When CrTi3(PO4)6 (R3) is calculated with r²SCAN, the DOS effective mass m_d* of the conduction band is 10 m_e, the 300 K effective density of conduction-band states N_C is 8.5e+20 per cm³, the gap to the next-higher conduction band is 0.01 eV, the m_h* is 8.4 m_e, the density-of-states mass m_d* for holes is 15 m_e and the effective density of states in the valence band at 300 K is 1.5e+21 per cm³.
We ran r²SCAN on Y5Co2Si (I4/mcm) and found that its nearest-neighbour Co–Co distance is 2.24 Å, its Y–Co nearest-neighbor distance is 2.87 Å and its Y–Si nearest-neighbor distance is 3.13 Å.
When PdAg2Au3 (P2_1/m) is calculated with r²SCAN, the reflectivity at 450 nm is 51 %, the reflectivity at 550 nm is 59 %, the reflectivity at 633 nm is 65 % and the reflectivity at 650 nm is 66 %.
We ran r2SCAN+rVV10 on KY2AuTe4 (Cmcm) and found that its avg. Bader vol. (K) is 20.9 Å3, its avg. Bader vol. (Y) is 16.6 Å3, its avg. Bader vol. (Au) is 26.3 Å3 and its avg. Bader vol. (Te) is 43.0 Å3.
When SrAuGa2Al (Imm2) is calculated with r²SCAN, the gold 5d occupation number per atom is 9.6, the band center ε_5d − E_F of occupied Au states is -5.37 eV, the gallium 4s occupation number per atom is 1.2, the band center ε_4s − E_F of occupied Ga states is -6.45 eV, the gallium 4p occupation number per atom is 2.5 and the band center ε_4p − E_F of occupied Ga states is -3.06 eV.
We ran r2SCAN+U on Y4MgCr3O12 (P-1) and found that its net spin moment is 0.10 μB per atom.
When TiTaB3 (Cmcm) is calculated with r²SCAN, the elastic modulus c11 is 493 GPa, the elastic modulus c12 is 145 GPa, the elastic modulus c13 is 139 GPa, the elastic modulus c22 is 620 GPa, the elastic modulus c23 is 104 GPa and the elastic modulus c33 is 631 GPa.
When LaOF (Pnma) is calculated with r²SCAN, the G is 57.7 GPa, the Young's modulus is 150 GPa, the Poisson's coefficient ν is 0.30, the calculated density is 6.07 g cm⁻³, the bulk modulus (K) is 124 GPa and the universal anisotropy is 0.10. As measured, LaOF (phase not stated) has a density of 6.02 g/cm³.
We ran r²SCAN on Rh2ZnGa2 (P4/mbm) and found that its rhodium 4d occupation number per atom is 8.5, its band center ε_4d − E_F of occupied Rh states is -2.80 eV, its zinc 3d occupation number per atom is 10, its band center ε_3d − E_F of occupied Zn states is -7.47 eV, its gallium 4s occupation number per atom is 1.1 and its band center ε_4s − E_F of occupied Ga states is -7.38 eV.
When SrZnCr2O8 (R-3) is calculated with r²SCAN, the bulk modulus is 62 GPa.
We ran r2SCAN+rVV10 on Ba2BiAlS5 (Cmc2_1) and found that its ΔE_f is -1.65 eV atom⁻¹.
When As2Po (P-3m1) is calculated with r2SCAN+rVV10, the Fermi-level density of states g(E_F) in the presence of SOC is 0.09 per eV per atom.